| formula | space group | system | functional | remark | electron band mass [m₀] |
|---|---|---|---|---|---|
| SrPbHf<sub>2</sub>Si<sub>6</sub>O<sub>18</sub> | P312 | - | LAK | - | 1.42 |
| Mg<sub>2</sub>Zn<sub>3</sub>Cd<sub>3</sub>O<sub>8</sub> | Pm | - | RPBE | - | 0.17 |
| Sc<sub>4</sub>AlGa<sub>3</sub>O<sub>12</sub> | R3 | - | PBE | - | 0.55 |
| Cd<sub>3</sub>Al<sub>2</sub>SnO<sub>8</sub> | Cm | - | revTPSS | - | 0.20 |
| Mg<sub>3</sub>Cd<sub>2</sub>Be<sub>3</sub>S<sub>8</sub> | Cmm2 | - | r2SCAN | - | 0.28 |
| Na3LiO2 | Pn-3m | - | PBEsol+D3(BJ) | - | 0.38 |
| Sn<sub>3</sub>S<sub>2</sub>Se<sub>4</sub> | C2/m | two-dimensional crystal, 2 layers | r2SCAN | doubtful | 0.34 |
| fergusonite YNbO<sub>4</sub> | - | - | r2SCAN | doubtful | 1.64 |